Simulation summary

Crystal; Method; Remark; per-path rate constant for adatom exchange with a surface atom at 25 °C [s⁻¹]; per-path rate constant for adatom exchange with a surface atom at 100 °C [s⁻¹]; per-path rate constant for adatom exchange with a surface atom at 250 °C [s⁻¹]; per-path rate constant for adatom exchange with a surface atom at 400 °C [s⁻¹]
a single Co adatom on Cu(100) with Cr in a quarter of its top layer; transition-state theory on RPBE with PBEsol's prefactor; "not checked against measurements; the search for paths was incomplete; the added element's arrangement is assumed; the prefactor is assumed, and may be tenfold off"; 4.4; 1100; 600000; 1.9e+07
Ti adatom on Al(100); transition-state theory on RPBE with r2SCAN+rVV10's prefactor; "the same calculation in r2SCAN+rVV10 missed its lab check on barriers; functionals disagree on its spin; the prefactor is assumed, and may be tenfold off"; 4.5e+09; 1.8e+10; 8.4e+10; 2e+11
lone W adatom on the Mn-alloyed Ta(110) surface, with Mn in 25% of top-layer sites; transition-state theory on PBEsol; "not checked against measurements; a lower site may have been missed; the clean slab's structure differs between functionals; the added element's arrangement is assumed; the prefactor is assumed, and may be tenfold off"; 4.8e+06; 7.1e+07; 1.5e+09; 8.2e+09
lone Mn atom adsorbed on Au(111) with both in-plane lattice constants expanded by 1.5%; transition-state theory on RPBE with r2SCAN+rVV10's prefactor; "not checked against measurements; the prefactor is assumed, and may be tenfold off"; 3.5e+08; 2.1e+09; 1.6e+10; 5.1e+10
a single Hf adatom on Pt(100); transition-state theory on RPBE with r2SCAN+rVV10's prefactor; "the same calculation in r2SCAN+rVV10 missed its lab check on barriers; the prefactor is assumed, and may be tenfold off"; 57000; 2e+06; 1.1e+08; 1e+09